{"compound": "(110)-oriented ZrTiNbN3 surface", "space_group": "I4mm", "system": "4.4 Å thick film", "method": "PBEsol", "D(E) averaged from about 0.2 eV below to about 0.2 eV above E_F [states/eV per atom]": 0.545}
{"compound": "Mo4AsP3", "space_group": "Pm", "method": "HSEsol", "computed band-gap energy [eV]": 0.00}
{"compound": "(100)-oriented La4Cu2O surface", "space_group": "I4/mmm", "system": "4.9 Å thick film", "method": "HISS", "remark": "doubtful: it includes the strain energy of another functional's geometry", "γ_surf [J/m^2]": 0.86}
{"compound": "La2CuZnSi2", "space_group": "P-6m2", "method": "optB88-vdW", "D(E) averaged from about 0.4 eV below to about 0.4 eV above E_F [states/eV per atom]": 0.679}
{"compound": "AuIn2", "space_group": "Fm-3m", "system": "Hg substituting for In, 1 in 16", "method": "HSE06", "D(E) averaged from about 0.4 eV below to about 0.4 eV above E_F [states/eV per atom]": 0.288}
{"compound": "Sr8Ca", "space_group": "I4/mmm", "method": "r2SCAN+rVV10", "mean atomic volume [Å³ per atom]": 54.1}
{"compound": "CsKNa2Te2", "space_group": "P4mm", "system": "neutral Ne interstitial, 24-atom host supercell, chemical potentials taken from the elemental phases", "method": "SCAN+rVV10", "remark": "doubtful: it includes the strain energy of another functional's geometry", "ΔE_f [eV]": 0.16}
{"compound": "RbUAuSe3", "space_group": "Cmcm", "system": "(110) surface, 4.0 Å film", "method": "LDA", "remark": "doubtful: it includes the strain energy of another functional's geometry", "γ_surf [J/m^2]": 0.71}